- COH* dissociation to CO* + H* on the RhAl(110) surface exposing both Al and Rh: harmonic transition-state theory on RPBE//rev-vdW-DF2 log10(k_1/s⁻¹), forward step, T = 200 °C 5.6, log10(k_1/s⁻¹), forward step, T = 300 °C 6.9, log10(k_1/s⁻¹), forward step, T = 400 °C 7.9, log₁₀(k_−1/s⁻¹), reverse step, per site with θ = 1 for each reacting adsorbate, T = 300 °C -8.7
- the reaction CH3C(CH3)O* → CH3C(CH2)O* + H* on Cu(111): harmonic transition-state theory on RPBE//rev-vdW-DF2 (remark: the reactant is unbound in this method, so this means little) log10(k_1/s⁻¹), forward step, T = 200 °C -0.8, log10(k_1/s⁻¹), forward step, T = 300 °C 1.4, log10(k_1/s⁻¹), forward step, T = 400 °C 3.0
- decomposition of surface-bound WHO2Cl to surface-bound WO2Cl and hydrogen adatom on W(110): harmonic transition-state theory on optB88-vdW//rev-vdW-DF2 (remark: the same calculation in rev-vdW-DF2 missed its lab check on barriers) log10(k_1/s⁻¹), forward step, T = 200 °C 12.8, log10(k_1/s⁻¹), forward step, T = 300 °C 13.0, log10(k_1/s⁻¹), forward step, T = 400 °C 13.0, log₁₀(k_−1/s⁻¹), reverse step, per site with θ = 1 for each reacting adsorbate, T = 300 °C 8.4
- Al(CH3)2* fragmentation step giving Al(CH3)* + CH3* on a NiAl(110) slab with an Al/Ni mixed termination: harmonic transition-state theory on r²SCAN+rVV10//rev-vdW-DF2 (remark: the same calculation in rev-vdW-DF2 missed its lab check on barriers) log10(k_1/s⁻¹), forward step, T = 200 °C 7.8, log10(k_1/s⁻¹), forward step, T = 300 °C 8.5, log10(k_1/s⁻¹), forward step, T = 400 °C 8.9, log₁₀(k_−1/s⁻¹), reverse step, per site with θ = 1 for each reacting adsorbate, T = 300 °C 10.1
- reaction Ti(NH3)CpCl3* → Ti(HCl)(NH2)CpCl2* on N/Ti-terminated TiN(100): harmonic transition-state theory on r²SCAN+rVV10//rev-vdW-DF2 (remark: the same calculation in rev-vdW-DF2 missed its lab check on barriers; probably too high; only an estimate, as no saddle converged) log10(k_1/s⁻¹), forward step, T = 200 °C -16.9, log10(k_1/s⁻¹), forward step, T = 300 °C -11.2, log10(k_1/s⁻¹), forward step, T = 400 °C -7.2, log10 of the reverse rate constant in s⁻¹ at 300 °C -1.8
- reaction Al(C2H5)* → Al* + C2H5* on Al-terminated θ-CuAl2(001): harmonic transition-state theory on rev-vdW-DF2 (remark: this method missed its lab check on barriers) log10(k_1/s⁻¹), forward step, T = 200 °C 8.9, log10(k_1/s⁻¹), forward step, T = 300 °C 9.4, log10(k_1/s⁻¹), forward step, T = 400 °C 9.8, log₁₀(k_−1/s⁻¹), reverse step, per site with θ = 1 for each reacting adsorbate, T = 300 °C 7.9
- SiBrCH3* dissociation into SiCH3* and Br* on the Si-terminated C49-TiSi2(021) surface (a < c < b): harmonic transition-state theory on rev-vdW-DF2 (remark: this method missed its lab check on barriers; the saddle is mainly another motion than the bond's breaking) log10(k_1/s⁻¹), forward step, T = 200 °C 9.1, log10(k_1/s⁻¹), forward step, T = 300 °C 9.6, log10(k_1/s⁻¹), forward step, T = 400 °C 10.0, log₁₀(k_−1/s⁻¹), reverse step, per site with θ = 1 for each reacting adsorbate, T = 300 °C 3.3
- decomposition of surface-bound CHCH2OH to surface-bound CCH2OH and hydrogen adatom on Ir(111): harmonic transition-state theory on r²SCAN+rVV10//rev-vdW-DF2 (remark: the same calculation in rev-vdW-DF2 missed its lab check on barriers) log10(k_1/s⁻¹), forward step, T = 200 °C 9.8, log10(k_1/s⁻¹), forward step, T = 300 °C 10.3, log10(k_1/s⁻¹), forward step, T = 400 °C 10.7, log₁₀(k_−1/s⁻¹), reverse step, per site with θ = 1 for each reacting adsorbate, T = 300 °C 4.3